HSE06 hybrid DFT predicts that ordered Mg0.625Hg0.375 (space group P6_3/mcm, no. 193) (at the r2SCAN equilibrium geometry) has a ρλ along the a axis at constant λ of 18.1 ×10⁻¹⁶ Ω m², a product of bulk resistivity and electron mean free path for current along c, with constant mean free path of 15.0 ×10⁻¹⁶ Ω m² and a ρλ (constant λ, from direction-averaged σ) of 16.9 ×10⁻¹⁶ Ω m². rev-vdW-DF2 gives the reaction Ir(acac)* → Ir(CH3C(O)CC(CH3)O)* + H* on Ir(111) (acac: acetylacetonate) (remark: this method puts whole depositions too far uphill) a reaction energy at infinite separation of the adsorbed species of -0.18 eV. transition-state theory on rev-vdW-DF2//r2SCAN+rVV10 predicts that MoOCl4 adsorbed on a full inhibitor layer of acetic acid (bound by AcOH → C2H3O* + O* + ½ H2; 3.9 per nm²), less one molecule per cell, on pristine Mo(110) (1.54 nm² periodic slab model) (remark: not checked against measurements; with estimated vibrations) has an activation energy of non-dissociative desorption at 400 °C (Arrhenius) of 2.92 eV, a base-10 logarithm of the rate constant for desorption of the intact molecule in s⁻¹ at 250 °C of -10.6, a base-10 logarithm of the rate constant for desorption of the intact molecule in s⁻¹ at 400 °C of -4.3 and a base-10 logarithm of the rate constant for desorption of the intact molecule in s⁻¹ at 550 °C of -0.3. rev-vdW-DF2//r2SCAN+rVV10 gives OH adsorbed on amorphous Al2O3 with 7.2 OH per nm² (molecular adsorption, coverage 0.90 nm⁻²) (remark: not checked against measurements; one small patch, and a learned potential made the glass; the surface is metastable, as it has a lower form; at best metastable, as a reacted form is lower in r2SCAN+rVV10) an energy of adsorption, negative when adsorption is favorable of -1.29 eV. r2SCAN+rVV10 predicts that the tetragonal (P42/nmc) phase of Hf0.5Zr0.5O2 doped with Ca on 6.25% of cation sites, with 3.12% of the O sites vacant for charge compensation (zero stress, one Hf15Zr15Ca2O62 special quasirandom structure (SQS)) (remark: the tetragonal cell is distorted, and is tetragonal only on average) has a unit-cell volume per cation site of 33.52 Å³. rev-vdW-DF2 predicts that the dissociation of adsorbed CH3CH2CH2 into adsorbed CH3CH2CH and H on the Ni/Si-terminated NiSi(111) surface (remark: not checked against measurements) has a reaction energy at infinite separation of the adsorbed species of 0.09 eV. transition-state theory on optB88-vdW//r2SCAN+rVV10 gives the reaction Hf(NMe2)4 → C8H23HfN4* + H* (by C-H scission; Hf(NMe2)4 = tetrakis(dimethylamido)hafnium) at a full inhibitor layer of hexafluoroacetylacetone (enol) (bound by Hhfac → C5HO2F6* + ½ H2; 2.0 per nm²) on pristine W(110) (1.48 nm² slab cell, gas phase at 10 Pa) (remark: not checked against measurements; a product has no bond to the surface, and might desorb; assumes that the H is carried off; the inhibitors move aside, over an unknown barrier; with estimated vibrations) a log10 of the net rate per site in s⁻¹ at 150 °C, ignoring competing reactions of 2.4, a log10 of the net rate per site in s⁻¹ at 250 °C, ignoring competing reactions of 0.7 and a log10 of the net rate per site in s⁻¹ at 350 °C, ignoring competing reactions of -0.5. B2GP-PLYP-D3(BJ)//ωB97X-D3(BJ) gives the gas-phase dissociative ionization e⁻ + Ir(OH)3 → Ir(OH)2⁺ + OH + 2 e⁻ (remark: not checked against measurements; includes a large, rough spin-orbit shift) a reaction threshold energy from thermochemistry at 0 K of 11.72 eV. r2SCAN+rVV10 with HSE06 band edges predicts that Ge on Se's site in 2H-WSe2 (space group P63/mmc) has a transition level ε(-1/0) measured from the VBM of 0.47 eV, a transition level ε(-1/0) measured down from the CBM of 1.03 eV, a transition level ε(-2/-1) measured from the VBM of 1.12 eV and a transition level ε(-2/-1) measured down from the CBM of 0.39 eV. harmonic transition-state theory on r2SCAN+rVV10//rev-vdW-DF2 gives the dissociation step *CCCC → *CCC + *C on the (10-15) facet of Ru (remark: the same calculation in rev-vdW-DF2 missed its lab check on barriers) a log10 of the forward rate constant in s⁻¹ at 200 °C of 2.2, a log10 of the forward rate constant in s⁻¹ at 300 °C of 4.2, a log10 of the forward rate constant in s⁻¹ at 400 °C of 5.6 and a log10 k_b (s⁻¹ per site, unit coverages) at 300 °C of 2.4. r2SCAN+rVV10 gives gadolinium- and silicon-doped Pca2_1 HfO2 with the two dopants on 6.25% and 3.12% of the cation sites respectively and 1.56% of the O sites vacant for charge compensation (zero stress, one Hf29Gd2SiO63 special quasirandom structure (SQS)) an effective coordination number of gadolinium of 6.7, a d_mean(Gd), bond length of 2.288 Å, an effective coordination number of hafnium of 6.6, a d_mean(Hf), bond length of 2.125 Å, an effective coordination number of silicon of 4.0 and a d_mean(Si), bond length of 1.678 Å. r2SCAN+rVV10 on rev-vdW-DF2 geometries predicts that an ordered monolayer of the carboxylic acid C13H26O2 (R-COOH → RCOO* + ½ H2, R = dodecyl) on bare Au(111) (5.49 molecules per nm², 2 per cell) (remark: this kind of calculation missed its lab check; such changes were mostly too negative; without the herringbone reconstruction) has a work function shift ΔΦ on coating of -0.87 eV.